First-principles data

DFT (r2SCAN) predicts that orthorhombic Zn4HgS3Se2 (Imm2, #44) has a K_0 of 69 GPa.